According to r²SCAN+D3(BJ), C2H8IN in C2/m (at 3 GPa) (remark: doubtful) has a mean electron effective mass of 0.68 electron masses. According to vdW-DF, B3Ca5FO9 in Cm (+2.25% shear deformation between [100] and [010]) has a mean electron effective mass of 0.62 electron masses. As measured, GaP0.25As0.75 (alloy, F-43m) has an electron mass of 0.15 m_e (5.7e+18 carriers per cm³, 300 K, n-type, reflectivity and Faraday rotation). According to rSCAN, ordered GaP0.25As0.75 in Amm2 has a mean electron effective mass of 0.07 electron masses. According to r2SCAN, Cl2Li5N in Immm has a mean electron effective mass of 0.46 electron masses. At the HSE06 level, GeO5Sc2 in C2/c (-2% uniaxial deformation along [010]) shows a mean electron effective mass of 0.73 electron masses. According to PBEsol, Al2BiLuO6 in P4/mmm has a mean electron effective mass of 0.41 electron masses. At the r²SCAN+D3(BJ) level, Cl2Sr2Te in P-3m1 (at the lattice parameters of Ca2TeCl2) shows a mean electron effective mass of 0.47 electron masses. According to LDA, RbCaSbBr6 in P312 (remark: doubtful: it relaxed to a cell whose proportions differ from the given one's by over 8%) has a mean electron effective mass of 0.73 electron masses. At the HSE06 level, Ag3TlZrS4 in P-43m (+1% biaxial strain in the (001) plane, other dimensions held) (remark: doubtful) shows a mean electron effective mass of 0.65 electron masses. At the r2SCAN level, Bi4O8PbSr in Cm (at the lattice parameters of BaSrBi4O8) shows a mean electron effective mass of 0.50 electron masses. As measured, unstrained TeZn (F-43m) has an electron mass of 0.12 m_e (weighted average over directions). According to HSE06, TeZn in P6422 (biaxially strained by -1% in the (10-10) plane) has a mean electron effective mass of 0.09 electron masses. According to optB88-vdW, KO4Se in P-1 (remark: doubtful: it relaxed to a cell whose proportions differ from the given one's by over 8%) has a mean electron effective mass of 1.31 electron masses. According to HSE06+D3, C2H6Hg in P21/c (at p = 1 GPa) (remark: doubtful) has a mean electron effective mass of 1.08 electron masses. According to LDA, Sn5SSe9 in P3m1 has a mean electron effective mass of 0.31 electron masses. According to GAM, ordered Mg0.2Zn0.8S0.2Se0.8 in I-4m2 has a mean electron effective mass of 0.14 electron masses. According to PBEsol+D3(BJ), GeS2 in I-42d ((100)-plane biaxial strain: +2%, cell clamped out of plane) has a mean electron effective mass of 0.65 electron masses. According to PBEsol+D3(BJ), Cd5MgS3Se3 in P3m1 has a mean electron effective mass of 0.10 electron masses. At the TASK level, CdKS4TlZr in I222 shows a mean electron effective mass of 1.03 electron masses. At the mBJ level, Be4Te5Zn in I-4m2 shows a mean electron effective mass of 0.40 electron masses. At the LDA level, ordered Si0.5Sn0.5 in I-4 (biaxially strained by -0.8% in the (001) plane) (remark: doubtful) shows a mean electron effective mass of 0.12 electron masses. At the r2SCAN level, Ba4BrSbTe2 in I4/mmm (remark: doubtful) shows a mean electron effective mass of 0.38 electron masses. According to r2SCAN, LaNaO6Ti2 in R3 (remark: doubtful) has a mean electron effective mass of 0.92 electron masses. According to r2SCAN, O2Zr in P42/nmc (+1.5% shear deformation between [001] and [110]) has a mean electron effective mass of 0.83 electron masses. At the rVV10 level, CdAuF5 in P-1 (on the lattice of CaAuF5) shows a mean electron effective mass of 1.97 electron masses. According to mTASK, Ba2O9PbSrZr2 in P-3m1 has a mean electron effective mass of 0.56 electron masses. According to HLE16, F4K2O2Te in I4/m (at the lattice parameters of Rb2TeO2F4) has a mean electron effective mass of 2.41 electron masses. According to r2SCAN, SrZrO3 in Cmcm (at 2.5 GPa) has a mean electron effective mass of 0.62 electron masses. At the LDA+U level, Ba2Ag2ZnO2S2 in I4/mmm shows a mean electron effective mass of 0.18 electron masses. According to r2SCAN, Ag2CdSiS4 in Pmn21 has a mean electron effective mass of 0.22 electron masses. According to r²SCAN+D3(BJ), C12H12N2Te2 in P-1 (-1.5% uniaxial deformation along [001]) has a mean electron effective mass of 1.34 electron masses. At the rev-vdW-DF2 level, S in P21/c ((010)-plane biaxial strain: +2%, cell clamped out of plane) (remark: doubtful) shows a mean electron effective mass of 1.68 electron masses. At the GAM level, ordered Ga0.5In0.5P0.625As0.375 in Pmm2 shows a mean electron effective mass of 0.05 electron masses.